Calculated properties

1. orthorhombic IrOs₃Zr₂ (space group Cmcm, #63): r²SCAN net magnetization 0.00 μB per atom
2. (210)-oriented half-Heusler BiPtLa surface (space group F-43m, #216): PBE surface energy γ 0.85 J/m^2
3. orthorhombic Mo₃Sc₂O₁₂: NEVPT2 ⁴A2→⁴T2 transition energy of Cr³⁺ 1.91 eV, Cr(III) ⁴T1(F) vertical excitation energy 2.90 eV
4. Si:B ([B] = 10^20.4 cm⁻³) grown at 1200 °C: our DFT code (r2SCAN) log10 of the free hole concentration p in cm⁻³ 20.40, solid solubility as log10(atoms/cm³) 20.15, supersaturation in energy terms 0.135 eV
5. hexagonal Al₄HoPr (space group P6/mmm, #191): r²SCAN average volume per atom 21.9 Å³ per atom
6. 1.5×10¹³ cm⁻³ Mg-doped GaP with +0.5% lattice strain: VASP (r2SCAN) (remark: the next with an even envelope) energy separation to the next level 28.9 meV
7. CdGa4Te8 (space group P-42m), (001) surface: r²SCAN electron work function 5.31 eV
8. calculated GeH₂I(CH₃) structure: our DFT code (PBE-D3) magnitude of the lattice energy 60.7 kJ/mol, molar specific volume 70.5 cm³/mol, calculated density 3.07 g/cm³
9. Li4BaNi (space group P4/nbm), (112) surface, no spin: r²SCAN (remark: perhaps lowered by a distortion) surface energy γ 0.28 J/m^2
10. (110)-oriented tetragonal IrBa surface (space group P4/nmm, #129): PBE (remark: perhaps lowered by a distortion) surface energy γ 0.16 J/m^2
11. Al2O3: the α-Al2O3(0001) surface with 2 F, 2 O and 2 H added, structure ceea28: our DFT code (PBEsol) E_rel (start = 0) -0.54 eV
12. inverse perovskite Ba3PbO (space group Pm-3m), (100) surface: PBE surface energy γ 0.52 J/m^2